Computed values

Sr2SnS4 (space group Ama2)
functional: DD-RSH-CAM with spin-orbit coupling
offset of the lowest direct gap above the band gap calculated with DD-RSH-CAM: 0.00 eV

silver tetrathiophosphate (Ag3PS4) (space group Pmn2_1)
functional: DD-RSH-CAM with spin-orbit coupling
offset of the lowest direct gap above the band gap calculated with DD-RSH-CAM: 0.00 eV